Computed values

When the etch step CF3I(g) → CF3 (on 1 O) + I (on 1 Al), with the surface's O-Al and O-Al formed, and O-Al parted (CF3I breaking its C-I bond) on bare amorphous Al2O3 (1.11 nm² cell) is calculated with r²SCAN+rVV10 (remark: one patch of a glass that a learned potential made), the iodine–carbon separation in the transition state for the bond that breaks is 3.01 angstrom and the lower bound on the imaginary frequency of the transition state is 450 cm^-1.